Simulation summary

formula  system  functional  remark  result
amorphous In-Zn-O with In:Zn = 1:2  O atom (of a hydroxyl; neighbours Zn at 2.05 Å (which has 4 O), Zn at 2.12 Å (4 O), In at 2.25 Å (6 O); H at 0.971 Å; 0.97 Å from the defect) at interstitial H (charge +1; as a hydroxyl; nearest metals Zn at 2.4 Å, Zn at 2.5 Å, In at 2.7 Å, In at 2.7 Å and Zn at 3.0 Å), 1 eV broadening, energy scale calibrated to ZnO's measured peak  r2SCAN with a full core hole  such values missed their lab check; a learned potential made the glass  O K-edge XANES onset energy at σ = 0.25 Mb 533.69 eV; intensity-weighted mean energy of the O K-edge absorption (528–548 eV) 539.17 eV; energy position of peak 1 of 3 in the O K-edge X-ray absorption near-edge structure 536.3 eV; O K-edge XAS peak position (peak 2 of 3) 539.7 eV; O K-edge absorption peak energy (3rd of 3 peaks) 543.6 eV
amorphous InGaZnO_x (In/Ga/Zn molar ratio 2/3/1)  O atom (neighbours Zn at 1.97 Å (which has 5 O), Ga at 1.98 Å (5 O), In at 2.24 Å (5 O), In at 2.41 Å (5 O)), defect-free, quenched sample 4, 1 eV broadening, energy scale calibrated to ZnO's measured peak  LAK with a full core hole on r2SCAN geometries  such values missed their lab check; a learned potential made the glass  O K-edge XANES onset energy at σ = 0.25 Mb 531.49 eV; intensity-weighted mean energy of the O K-edge absorption (528–548 eV) 538.42 eV; energy position of peak 1 of 3 in the O K-edge X-ray absorption near-edge structure 533.1 eV; O K-edge XAS peak position (peak 2 of 3) 537.0 eV; O K-edge absorption peak energy (3rd of 3 peaks) 544.6 eV
amorphous In-Ga-O with In:Ga = 2:1  O atom (neighbours Ga at 2.04 Å (which has 6 O), In at 2.12 Å (5 O), In at 2.19 Å (6 O), In at 2.26 Å (7 O)), defect-free, quenched sample 2, 1 eV broadening, energy scale calibrated to ZnO's measured peak  r2SCAN with a full core hole  such values missed their lab check; a learned potential made the glass  O K-edge XANES onset energy at σ = 0.25 Mb 532.12 eV; intensity-weighted mean energy of the O K-edge absorption (528–548 eV) 538.10 eV; energy position of peak 1 of 3 in the O K-edge X-ray absorption near-edge structure 534.4 eV; O K-edge XAS peak position (peak 2 of 3) 538.8 eV; O K-edge absorption peak energy (3rd of 3 peaks) 540.7 eV
amorphous InGaZnO_x (In/Ga/Zn molar ratio 2/1/2)  O atom (neighbours Ga at 1.84 Å (which has 4 O), Zn at 2.01 Å (4 O), Zn at 2.07 Å (4 O), In at 2.21 Å (6 O)), defect-free, quenched sample 6, 1 eV broadening, energy scale calibrated to ZnO's measured peak  r2SCAN with half a core hole  such values missed their lab check; a learned potential made the glass  O K-edge XANES onset energy at σ = 0.25 Mb 532.89 eV; intensity-weighted mean energy of the O K-edge absorption (528–548 eV) 538.91 eV; energy position of peak 1 of 2 in the O K-edge X-ray absorption near-edge structure 535.6 eV; O K-edge XAS peak position (peak 2 of 2) 537.9 eV
amorphous Ga-Zn-O with Ga:Zn = 1:5  O atom (neighbours Zn at 1.87 Å (which has 4 O), Zn at 1.91 Å (4 O), Zn at 2.01 Å (4 O), Zn at 2.02 Å (4 O)), defect-free, quenched sample 6, 1 eV broadening, energy scale calibrated to ZnO's measured peak  r2SCAN with half a core hole  such values missed their lab check; a learned potential made the glass  O K-edge XANES onset energy at σ = 0.25 Mb 532.00 eV; intensity-weighted mean energy of the O K-edge absorption (528–548 eV) 539.06 eV; energy position of peak 1 of 3 in the O K-edge X-ray absorption near-edge structure 537.1 eV; O K-edge XAS peak position (peak 2 of 3) 540.9 eV; O K-edge absorption peak energy (3rd of 3 peaks) 542.8 eV
amorphous In-Zn-O with In:Zn = 5:1  O atom (neighbours In at 2.08 Å (which has 6 O), In at 2.17 Å (6 O), In at 2.28 Å (5 O), In at 2.29 Å (6 O)), defect-free, quenched sample 7, 1 eV broadening, energy scale calibrated to ZnO's measured peak  LAK with a full core hole on r2SCAN geometries  such values missed their lab check; a learned potential made the glass  O K-edge XANES onset energy at σ = 0.25 Mb 531.77 eV; intensity-weighted mean energy of the O K-edge absorption (528–548 eV) 538.10 eV; energy position of peak 1 of 2 in the O K-edge X-ray absorption near-edge structure 533.4 eV; O K-edge XAS peak position (peak 2 of 2) 537.2 eV
a-InGaZnO4 (cooling rate 3 K/ps)  O atom (neighbours Ga at 1.84 Å (which has 4 O), Ga at 1.86 Å (4 O), In at 2.16 Å (5 O)), defect-free, quenched sample 6, 1 eV broadening, energy scale calibrated to ZnO's measured peak  LAK with a full core hole on r2SCAN geometries  such values missed their lab check; a learned potential made the glass  O K-edge XANES onset energy at σ = 0.25 Mb 532.44 eV; intensity-weighted mean energy of the O K-edge absorption (528–548 eV) 538.75 eV; energy position of peak 1 of 3 in the O K-edge X-ray absorption near-edge structure 533.9 eV; O K-edge XAS peak position (peak 2 of 3) 539.3 eV; O K-edge absorption peak energy (3rd of 3 peaks) 543.3 eV
amorphous In-Ga-O with In:Ga = 3:1  O atom (neighbours Ga at 1.83 Å (which has 5 O), Ga at 1.99 Å (6 O), In at 2.14 Å (5 O), In at 2.36 Å (5 O); 2.85 Å from the defect) at an O vacancy (charge 0; the missing O was bonded to 4 In; nearest metals In at 1.7 Å, In at 2.3 Å, In at 2.6 Å, In at 2.7 Å and Ga at 2.9 Å), 1 eV broadening, energy scale calibrated to ZnO's measured peak  LAK with a full core hole on r2SCAN geometries  such values missed their lab check; a learned potential made the glass; it may ionize in a larger cell  O K-edge XANES onset energy at σ = 0.25 Mb 532.19 eV; intensity-weighted mean energy of the O K-edge absorption (528–548 eV) 538.73 eV; energy position of peak 1 of 3 in the O K-edge X-ray absorption near-edge structure 534.7 eV; O K-edge XAS peak position (peak 2 of 3) 537.1 eV; O K-edge absorption peak energy (3rd of 3 peaks) 541.6 eV
amorphous Ga-Zn oxide (Ga:Zn = 1:1)  O atom (neighbours Ga at 1.84 Å (which has 4 O), Ga at 1.92 Å (5 O), Zn at 1.97 Å (4 O)), defect-free, quenched sample 6, 1 eV broadening, energy scale calibrated to ZnO's measured peak  r2SCAN with half a core hole  such values missed their lab check; a learned potential made the glass  O K-edge XANES onset energy at σ = 0.25 Mb 532.48 eV; intensity-weighted mean energy of the O K-edge absorption (528–548 eV) 539.16 eV; energy position of peak 1 of 3 in the O K-edge X-ray absorption near-edge structure 535.1 eV; O K-edge XAS peak position (peak 2 of 3) 538.3 eV; O K-edge absorption peak energy (3rd of 3 peaks) 543.6 eV
amorphous InGaZnO_x (In/Ga/Zn molar ratio 3/1/2)  O atom (neighbours Ga at 1.87 Å (which has 4 O), Ga at 1.88 Å (4 O), Ga at 1.89 Å (4 O)), defect-free, quenched sample 7, 1 eV broadening, energy scale calibrated to ZnO's measured peak  r2SCAN with half a core hole  such values missed their lab check; a learned potential made the glass  O K-edge XANES onset energy at σ = 0.25 Mb 533.10 eV; intensity-weighted mean energy of the O K-edge absorption (528–548 eV) 539.16 eV; energy position of peak 1 of 3 in the O K-edge X-ray absorption near-edge structure 535.9 eV; O K-edge XAS peak position (peak 2 of 3) 539.7 eV; O K-edge absorption peak energy (3rd of 3 peaks) 546.3 eV
amorphous Ga-Zn oxide (Ga:Zn = 2:1)  O atom (neighbours Ga at 1.85 Å (which has 5 O), Zn at 1.88 Å (4 O), Zn at 1.95 Å (4 O)), defect-free, quenched sample 7, 1 eV broadening, energy scale calibrated to ZnO's measured peak  r2SCAN with half a core hole  such values missed their lab check; a learned potential made the glass  O K-edge XANES onset energy at σ = 0.25 Mb 532.27 eV; intensity-weighted mean energy of the O K-edge absorption (528–548 eV) 539.01 eV; energy position of peak 1 of 3 in the O K-edge X-ray absorption near-edge structure 535.1 eV; O K-edge XAS peak position (peak 2 of 3) 537.4 eV; O K-edge absorption peak energy (3rd of 3 peaks) 541.1 eV
amorphous InGaZnO_x (In/Ga/Zn molar ratio 1/2/1)  O atom (neighbours Ga at 1.85 Å (which has 4 O), Ga at 1.86 Å (4 O), In at 2.16 Å (6 O)), defect-free, quenched sample 7, 1 eV broadening, energy scale calibrated to ZnO's measured peak  LAK with a full core hole on r2SCAN geometries  such values missed their lab check; a learned potential made the glass  O K-edge XANES onset energy at σ = 0.25 Mb 532.60 eV; intensity-weighted mean energy of the O K-edge absorption (528–548 eV) 538.34 eV; energy position of peak 1 of 2 in the O K-edge X-ray absorption near-edge structure 534.1 eV; O K-edge XAS peak position (peak 2 of 2) 537.4 eV
amorphous InGaZnO_x (In/Ga/Zn molar ratio 1/3/2)  O atom (neighbours Ga at 1.86 Å (which has 4 O), Zn at 1.94 Å (4 O), In at 2.14 Å (5 O)), defect-free, quenched sample 5, 1 eV broadening, energy scale calibrated to ZnO's measured peak  LAK with a full core hole on r2SCAN geometries  such values missed their lab check; a learned potential made the glass  O K-edge XANES onset energy at σ = 0.25 Mb 531.93 eV; intensity-weighted mean energy of the O K-edge absorption (528–548 eV) 538.32 eV; energy position of peak 1 of 4 in the O K-edge X-ray absorption near-edge structure 533.4 eV; O K-edge XAS peak position (peak 2 of 4) 538.0 eV; O K-edge absorption peak energy (3rd of 4 peaks) 543.9 eV; E_peak (O K-edge XAS, peak 4 of 4) 546.2 eV
amorphous In-Zn-O with In:Zn = 2:1  O atom (neighbours Zn at 1.94 Å (which has 4 O), In at 2.09 Å (6 O), In at 2.27 Å (6 O), In at 2.30 Å (6 O)), defect-free, quenched sample 3, 1 eV broadening, energy scale calibrated to ZnO's measured peak  r2SCAN with half a core hole  such values missed their lab check; a learned potential made the glass  O K-edge XANES onset energy at σ = 0.25 Mb 531.38 eV; intensity-weighted mean energy of the O K-edge absorption (528–548 eV) 538.41 eV; energy position of peak 1 of 4 in the O K-edge X-ray absorption near-edge structure 533.3 eV; O K-edge XAS peak position (peak 2 of 4) 536.9 eV; O K-edge absorption peak energy (3rd of 4 peaks) 540.8 eV; E_peak (O K-edge XAS, peak 4 of 4) 544.7 eV
amorphous Ga-Zn-O with Ga:Zn = 1:2  O atom (neighbours Ga at 1.81 Å (which has 4 O), Ga at 1.83 Å (4 O), Zn at 2.01 Å (4 O)), defect-free, quenched sample 3, 1 eV broadening, energy scale calibrated to ZnO's measured peak  r2SCAN with a full core hole  such values missed their lab check; a learned potential made the glass  O K-edge XANES onset energy at σ = 0.25 Mb 532.62 eV; intensity-weighted mean energy of the O K-edge absorption (528–548 eV) 538.68 eV; O K-edge NEXAFS peak energy (sole peak) 535.3 eV
amorphous In-Ga-Zn oxide (In:Ga:Zn = 4:2:3)  O atom (neighbours Ga at 1.90 Å (which has 4 O), Zn at 1.96 Å (4 O), In at 2.13 Å (5 O), Zn at 2.14 Å (4 O); 2.1 Å from the defect) at an O vacancy (charge +2; the missing O was bonded to 1 Ga and 2 Zn; nearest metals Zn at 2.0 Å, Ga at 2.1 Å, Zn at 2.3 Å, In at 3.5 Å and Ga at 3.6 Å), 1 eV broadening, energy scale calibrated to ZnO's measured peak  r2SCAN with half a core hole  such values missed their lab check; a learned potential made the glass  O K-edge XANES onset energy at σ = 0.25 Mb 532.28 eV; intensity-weighted mean energy of the O K-edge absorption (528–548 eV) 538.92 eV; energy position of peak 1 of 3 in the O K-edge X-ray absorption near-edge structure 534.7 eV; O K-edge XAS peak position (peak 2 of 3) 538.5 eV; O K-edge absorption peak energy (3rd of 3 peaks) 540.6 eV
amorphous InGaZnO_x (In/Ga/Zn molar ratio 3/2/1)  O atom (neighbours Ga at 1.91 Å (which has 4 O), Zn at 2.02 Å (4 O), In at 2.16 Å (6 O), In at 2.37 Å (6 O)), defect-free, quenched sample 7, 1 eV broadening, energy scale calibrated to ZnO's measured peak  LAK with a full core hole on r2SCAN geometries  such values missed their lab check; a learned potential made the glass  O K-edge XANES onset energy at σ = 0.25 Mb 532.01 eV; intensity-weighted mean energy of the O K-edge absorption (528–548 eV) 538.43 eV; energy position of peak 1 of 3 in the O K-edge X-ray absorption near-edge structure 533.7 eV; O K-edge XAS peak position (peak 2 of 3) 536.5 eV; O K-edge absorption peak energy (3rd of 3 peaks) 541.9 eV
amorphous InGaZnO_x (In/Ga/Zn molar ratio 3/1/1)  O atom (neighbours In at 2.10 Å (which has 5 O), In at 2.12 Å (5 O), In at 2.16 Å (6 O)), defect-free, quenched sample 8, 1 eV broadening, energy scale calibrated to ZnO's measured peak  r2SCAN with a full core hole  such values missed their lab check; a learned potential made the glass  O K-edge XANES onset energy at σ = 0.25 Mb 530.76 eV; intensity-weighted mean energy of the O K-edge absorption (528–548 eV) 538.31 eV; energy position of peak 1 of 5 in the O K-edge X-ray absorption near-edge structure 532.7 eV; O K-edge XAS peak position (peak 2 of 5) 536.4 eV; O K-edge absorption peak energy (3rd of 5 peaks) 538.4 eV; E_peak (O K-edge XAS, peak 4 of 5) 539.8 eV
amorphous In-Zn-O with In:Zn = 1:1  O atom (neighbours Zn at 2.03 Å (which has 4 O), In at 2.10 Å (5 O), Zn at 2.10 Å (4 O), In at 2.20 Å (5 O)), defect-free, quenched sample 7, 1 eV broadening, energy scale calibrated to ZnO's measured peak  LAK with a full core hole on r2SCAN geometries  such values missed their lab check; a learned potential made the glass  O K-edge XANES onset energy at σ = 0.25 Mb 531.44 eV; intensity-weighted mean energy of the O K-edge absorption (528–548 eV) 538.50 eV; energy position of peak 1 of 3 in the O K-edge X-ray absorption near-edge structure 533.6 eV; O K-edge XAS peak position (peak 2 of 3) 535.5 eV; O K-edge absorption peak energy (3rd of 3 peaks) 545.3 eV